Calculated properties

r2SCAN with HSE06 band edges run on LaPd3 on CdSe(0001) (remark: this method failed its lab check) finished: electron barrier = -0.39 eV, hole barrier = 1.81 eV
r2SCAN+rVV10 with HSE06 band edges run on hexagonal Ta2AlC(0001)/c-BN(110) (remark: this method failed a lab check: a barrier's change between two metals on one substrate) finished: electron barrier = 3.18 eV, hole barrier = 2.61 eV